transition-state theory on HSE06-D3(BJ)//r2SCAN+rVV10 predicts that the reaction O-[C6H15Si]* + Hf(NMe2)4 → O-Hf(NMe2)3* + [C6H15Si]NMe2 (Hf(NMe2)4 = tetrakis(dimethylamido)hafnium) at a full inhibitor layer of butyl(dimethylamino)dimethylsilane (bound by SiMe2(nBu)(NMe2) + H* → SiC6H15* + C2H7N; 2.1 per nm²), less one molecule per cell, on amorphous SiO2 with 4.1 OH per nm² (1.45 nm² cell, gas at 10 Pa) (remark: not checked against measurements; an unconfirmed saddle; one patch of a glass that a learned potential made; the slab has a lower form; with estimated vibrations) has a log10 of the site-normalized net reaction rate in s⁻¹ at 150 °C, with competing channels neglected of -18.3, a log10 of the site-normalized net reaction rate in s⁻¹ at 250 °C, with competing channels neglected of -15.8 and a log10 of the site-normalized net reaction rate in s⁻¹ at 350 °C, with competing channels neglected of -14.1.

transition-state theory on ωB97M-V//r2SCAN+rVV10 gives the reaction CF3COOH → O2CCF3* + H* (opening one of the surface's Si-N bonds) on amorphous Si3N4 with 4.3 NH2 and 4.3 NH per nm² (1.16 nm² cell, gas at 10 Pa) (remark: r2SCAN+rVV10 missed its lab check on sticking probabilities; its edge-sharing tetrahedra may be unusually reactive; one patch of a glass that a learned potential made; the product can fall back, so it assumes a further step that takes 1 s; the slab has a lower form; with estimated vibrations) a log10 of the site-normalized net reaction rate in s⁻¹ at 150 °C, with competing channels neglected of 3.3, a log10 of the site-normalized net reaction rate in s⁻¹ at 250 °C, with competing channels neglected of 0.1, a log10 of the site-normalized net reaction rate in s⁻¹ at 350 °C, with competing channels neglected of -2.1 and a log10 of the site-normalized net reaction rate in s⁻¹ at 450 °C, with competing channels neglected of -3.7.

transition-state theory on rev-vdW-DF2//r2SCAN+rVV10 predicts that the reaction MoO2Cl2 → MoOCl2* + O* on bare Ru(10-10) slab (0.92 nm² slab cell, gas phase at 10 Pa) (remark: this method missed its lab check on sticking probabilities; a higher saddle may lie on the way; its electronic state is in doubt; r2SCAN+rVV10's magnetism here may be an artefact; the product can fall back, so it assumes a further step that takes 1 s; with estimated vibrations) has a log10 of the site-normalized net reaction rate in s⁻¹ at 150 °C, with competing channels neglected of -5.3, a log10 of the site-normalized net reaction rate in s⁻¹ at 250 °C, with competing channels neglected of -4.3, a log10 of the site-normalized net reaction rate in s⁻¹ at 350 °C, with competing channels neglected of -3.5 and a log10 of the site-normalized net reaction rate in s⁻¹ at 450 °C, with competing channels neglected of -3.0.